With r2SCAN meta-GGA, we obtain for Dy(SeO3)Cl (space group Pnma, #62) (at 600 K) a lattice thermal conductivity within one 100 nm grain (a) of 0.59 W/(m K), a lattice thermal conductivity within one 100 nm grain (b) of 1.6 W/(m K) and a lattice thermal conductivity within one 100 nm grain (c) of 1.0 W/(m K). With r2SCAN+rVV10, we obtain for ZrS2 (space group P6_3mc, #186) (at 300 K) a lattice thermal conductivity within one 100 nm grain (a) of 8.2 W/(m K), a lattice thermal conductivity within one 100 nm grain (b) of 8.2 W/(m K) and a lattice thermal conductivity within one 100 nm grain (c) of 1.3 W/(m K). Calculations on α-BeCl2 (at 300 K) with r2SCAN+rVV10 yield a lattice thermal conductivity within one 100 nm grain (a) of 0.83 W/(m K), a lattice thermal conductivity within one 100 nm grain (b) of 0.69 W/(m K) and a lattice thermal conductivity within one 100 nm grain (c) of 10 W/(m K). With r2SCAN meta-GGA, we obtain for BaAl2Ti2O8 (space group P-3) (at 600 K) a lattice thermal conductivity within one 100 nm grain (a) of 2.2 W/(m K), a lattice thermal conductivity within one 100 nm grain (b) of 2.2 W/(m K) and a lattice thermal conductivity within one 100 nm grain (c) of 1.3 W/(m K). Calculations on Ag2NiPdO4 (space group P2/m) (at 600 K) with r2SCAN+U yield a lattice thermal conductivity within one 100 nm grain (a) of 5.4 W/(m K), a lattice thermal conductivity within one 100 nm grain (b) of 8.3 W/(m K) and a lattice thermal conductivity within one 100 nm grain (c) of 6.6 W/(m K). Calculations on bct Fe3B (at 300 K) with r2SCAN meta-GGA (remark: metallic, and in good metals electrons carry most of the heat; the lattice part leaves out scattering by electrons, so may be too high) yield a lattice thermal conductivity within one 100 nm grain (a) of 6.0 W/(m K), a lattice thermal conductivity within one 100 nm grain (b) of 6.0 W/(m K) and a lattice thermal conductivity within one 100 nm grain (c) of 7.6 W/(m K). Calculations on KAgCO3 (space group Ibca, #73) (at 300 K) with r2SCAN meta-GGA yield a lattice thermal conductivity within one 100 nm grain (a) of 1.3 W/(m K), a lattice thermal conductivity within one 100 nm grain (b) of 1.3 W/(m K) and a lattice thermal conductivity within one 100 nm grain (c) of 1.1 W/(m K). Calculations on KPt2Se3 (space group R-3m, #166) (at 300 K) with r2SCAN+rVV10 yield a lattice thermal conductivity within one 100 nm grain (a) of 2.8 W/(m K), a lattice thermal conductivity within one 100 nm grain (b) of 2.8 W/(m K) and a lattice thermal conductivity within one 100 nm grain (c) of 0.63 W/(m K). Calculations on ZnBeTe2 (space group Pmc2_1, #26) (at 600 K) with r2SCAN+rVV10 yield a lattice thermal conductivity within one 100 nm grain (a) of 5.0 W/(m K), a lattice thermal conductivity within one 100 nm grain (b) of 3.7 W/(m K) and a lattice thermal conductivity within one 100 nm grain (c) of 3.6 W/(m K). Calculations on Ag2GeTe3 (space group Cmc2_1, #36) (at 300 K) with r2SCAN+rVV10 yield a lattice thermal conductivity within one 100 nm grain (a) of 0.41 W/(m K), a lattice thermal conductivity within one 100 nm grain (b) of 0.40 W/(m K) and a lattice thermal conductivity within one 100 nm grain (c) of 0.43 W/(m K). Calculations on GdYV2O8 (space group I-4m2) (at 300 K) with r2SCAN meta-GGA yield a lattice thermal conductivity within one 100 nm grain (a) of 4.9 W/(m K), a lattice thermal conductivity within one 100 nm grain (b) of 4.9 W/(m K) and a lattice thermal conductivity within one 100 nm grain (c) of 6.2 W/(m K). Calculations on ordered Hf0.5Zr0.5O2 (space group I4_1md, #109) (at 300 K) with r2SCAN meta-GGA yield a lattice thermal conductivity within one 100 nm grain (a) of 3.0 W/(m K), a lattice thermal conductivity within one 100 nm grain (b) of 3.0 W/(m K) and a lattice thermal conductivity within one 100 nm grain (c) of 2.6 W/(m K).